Computed values

a free-standing (001) film of 6 cation layers cut from polar orthorhombic (Pca21) Hf0.5Zr0.5O2, polar axis c, Hf and Zr in alternate planes, with 2 NH3 taken up on each face per 26 Å² cell, faces named by its polarization as cut; PBEsol on r²SCAN+rVV10 geometries (remark: not checked against measurements; the film left that phase as it relaxed, and what it became depends on the search; sensitive to the arrangement of H); vacuum level at the polarization's positive face minus that at its negative face -1.09 eV
a free-standing (111) film of 5 cation layers cut from polar orthorhombic (Pca21) ZrO2, polar axis c, with 2 × (O replaced by NH) on each face per 46 Å² cell; PBEsol on r²SCAN+rVV10 geometries (remark: not checked against measurements; sensitive to the arrangement of H); vacuum level at the polarization's positive face minus that at its negative face -1.29 eV
polar o-phase (Pca21) HfO$_{2}$ (101) film with 8 layers of metal ions and vacuum on both sides, c as the polar axis, biaxial strain of +3%, no adsorbates; HSE06 on r²SCAN+rVV10 geometries (remark: not checked against measurements; it may have no barrier to the lower form; only metastable); vacuum level at the polarization's positive face minus that at its negative face -1.54 eV